Compound	Symmetry	System	Theory	Result
tetragonal ordered ZnSe0.8Te0.2	I-4m2	-	HSE06	lowest optical phonon frequency at Γ (imaginary shown as negative) 48.25 cm^-1
monoclinic Cd3LiNaO4	Cm	-	HSE06	lowest optical phonon frequency at Γ (imaginary shown as negative) 55.52 cm^-1
cubic GaRh2Mn	Fm-3m	under uniaxial strain of +1.5% in the [001] direction	r²SCAN	lowest optical phonon frequency at Γ (imaginary shown as negative) 179.7 cm^-1
trigonal SnIr2MnSc2	P-3m1	-	r²SCAN	lowest optical phonon frequency at Γ (imaginary shown as negative) 84.73 cm^-1
quaternary Heusler SnNiCoMn	F-43m	-	PET-OMat-S (machine-learned potential)	lowest optical phonon frequency at Γ (imaginary shown as negative) 166.5 cm^-1
Al5P4As	I-4	at 1 GPa	r²SCAN	lowest optical phonon frequency at Γ (imaginary shown as negative) 148.2 cm^-1; average κ_L at room temperature 50.22 W m-1 K-1; phonon thermal conductivity κ_ph in the plane normal to c at room temperature 50.15 W m-1 K-1; κ_ph ∥ c at room temperature 50.34 W m-1 K-1; lattice thermal conductivity (κ_xx + κ_yy + κ_zz)/3 at room temperature with one isotope per element 50.22 W m-1 K-1
Hf3RuCN3	Pm-3m	on the lattice of Hf3ZrCN3	PBEsol	lowest optical phonon frequency at Γ (imaginary shown as negative) -113.8 cm^-1
orthorhombic Ga2IrSc	Cmcm	under uniaxial strain of -1.5% in the [010] direction	PBEsol	lowest optical phonon frequency at Γ (imaginary shown as negative) 70.00 cm^-1
orthorhombic CoMn	Pmma	P = 8 GPa	MEAM (force field)	lowest optical phonon frequency at Γ (imaginary shown as negative) 133.6 cm^-1
rhombohedral HgK2Rb2P2	R-3m	-	PET-MAD-S 1.6+D3(BJ) (machine-learned potential)	lowest optical phonon frequency at Γ (imaginary shown as negative) 37.90 cm^-1; average κ_L at room temperature 1.054 W m-1 K-1; phonon thermal conductivity κ_ph in the plane normal to c at room temperature 1.059 W m-1 K-1; κ_ph ∥ c at room temperature 1.044 W m-1 K-1; lattice thermal conductivity (κ_xx + κ_yy + κ_zz)/3 at room temperature with one isotope per element 1.056 W m-1 K-1
rhombohedral HfHgCl6	R-3	under uniaxial strain of +3% in the [0001] direction	PBEsol	lowest optical phonon frequency at Γ (imaginary shown as negative) 43.11 cm^-1; mean high-frequency relative permittivity 4.618; directionally averaged long-wavelength refractive index 2.149; refractive index difference n_e − n_o 0.096
orthorhombic Co2W	Cmcm	-	MACE-MPA-0 (machine-learned potential)	lowest optical phonon frequency at Γ (imaginary shown as negative) 84.78 cm^-1